Calculated properties

| Formula | Case | Functional | Remark | Result |
|---|---|---|---|---|
| Br-loss channel forming AlBr⁻ in DEA to gaseous AlBr₂ | - | PBE0-D3(BJ)//ωB97X-D3(BJ) | not checked against measurements | thermochemical threshold at 0 K 2.10 eV |
| one Ag adatom on unsupported graphene with a four-atom hole (a C and its three first neighbours) whose 6 dangling bonds are each passivated by one H | - | r2SCAN+rVV10 | not checked against measurements | ΔE‡ for passage through the sheet, relative to the landing site 0.94 eV |
| rearranged fluorinated m-HfO₂(1̄11) with surface F, after 1.5 O/nm² are each replaced by 2 F | reaction O(surface) + F2(g) → 2 F(surface) + 1/2 O2(g), cell area 1.31 nm² | r2SCAN+rVV10 | not checked against measurements; a rebuilt layer, which a real surface needn't reach | mean ΔE_rxn from zero up to this coverage -4.46 eV |
| α-PbO₂-type TiO₂ with 1 Ba and 2 Ta both substituting for Ti per 8 formula units | stress-free P1 structure, lowest-energy arrangement identified | r2SCAN+rVV10 | not checked against measurements; the α-PbO2-type cell is partly reconstructed; the α-PbO2-type cell's phonons weren't tested | mean bond distance around Ti 1.891 angstrom; Ti-site ECoN 4.6; mean bond distance around Ta 1.986 angstrom; Ta-site ECoN 5.7; mean bond distance around Ba 2.650 angstrom; Ba-site ECoN 7.8 |